compound; space group; system; method; result
magnesium telluride (MgTe); F-43m; Sc incorporated on the Mg sublattice; r²SCAN+rVV10 with HSE06 band edges; emission FWHM at 300 K for hole capture in charge state 0 0.31 eV
diselenium pentoxide (Se₂O₅); P2₁/c; (001) facet, O-terminated, with O and Se beneath; r²SCAN+rVV10; "depth of empty surface states below the conduction band minimum 0.13 eV; half the trace of the surface stress tensor (tensile positive) 0.3 N/m"